With hybrid DFT (HSE06), we obtain for AgYSe2 (I41/amd) an E_f of -1.39 eV per atom.

Calculations on CsIn3SnAs2 (Imm2) (no spin) with DFT (r2SCAN) yield an E_f of -0.29 eV per atom.

Calculations on ThNi2P2 (Pnma) with DFT (r2SCAN) yield an E_f of -1.12 eV per atom.

With r2SCAN+D4, we obtain for CuBiO2 (P21/m) an E_f of -0.99 eV per atom.

Calculations on In3ICl2 (Cmcm) with r2SCAN+rVV10 yield an E_f of -0.79 eV per atom.

With DFT (r2SCAN), we obtain for PmErIn2Te4 (R-3m) an E_f of -1.15 eV per atom.

With r2SCAN+rVV10, we obtain for rubidium tin tribromide (R3c) an E_f of -1.30 eV per atom.

Calculations on LuBeF5 (P4/n) with DFT (r2SCAN) yield an E_f of -3.97 eV per atom.